La2Ti2O5Se2 in C2/m / DFT-r2SCAN / principal EFG component V_zz at the La site 7.98 ×10²¹ V/m² / asymmetry parameter of the electric field gradient at La 0.07 / magnitude of the La quadrupole coupling constant 39.7 MHz / position of the highest-frequency peak in the lanthanum NQR spectrum 8.51 MHz / principal EFG component V_zz at the Ti site 2.99 ×10²¹ V/m² / asymmetry parameter of the electric field gradient at Ti 0.29
rhombohedral Cs4SrGe3Se9 in R3, rhombohedral / r2SCAN+rVV10 / mean atoms-in-molecules (AIM) charge on Cs 0.79 e / mean atoms-in-molecules (AIM) charge on Sr 1.53 e / mean atoms-in-molecules (AIM) charge on Ge 1.03 e / mean atoms-in-molecules (AIM) charge on Se -0.86 e
orthorhombic La3Rh4Sn4 in Immm, orthorhombic / DFT-r2SCAN / Sn 5s PDOS per atom integrated over occupied states 1.3 / Sn 5s-band center vs. E_F (occupied states) -7.82 eV / Sn 5p PDOS per atom integrated over occupied states 2.6 / Sn 5p-band center vs. E_F (occupied states) -3.05 eV
orthorhombic Hf4C2As in Cmcm, orthorhombic / DFT-r2SCAN / Im ε_inter at ħω = 0.5 eV 34 / Im ε_inter at ħω = 0.75 eV 32 / Im ε_inter at ħω = 1 eV 35 / Im ε_inter at ħω = 1.25 eV 29 / Im ε_inter at ħω = 1.5 eV 21 / Im ε_inter at ħω = 2 eV 14
Pd2Zn3In in P6/mmm / DFT-r2SCAN / incompressibility 116 GPa
tetragonal ScV2Ga4 in I4/mmm, tetragonal / DFT-r2SCAN / bulk resistivity times mean free path along the axis where the product is largest 48.3 ×10⁻¹⁶ Ω m²
tetragonal CaYIrAg in P4mm, tetragonal / DFT-r2SCAN / 400–700 nm absorption cross section per volume of a sphere in water in the small-particle limit 30 μm²/μm³ / 700–1350 nm absorption cross section per volume of a sphere in water in the small-particle limit 6.1 μm²/μm³
orthorhombic Ba2YbInSe5 in Cmc2_1, orthorhombic / r2SCAN+rVV10 / DOS at E_F with SOC 0.52 per eV per atom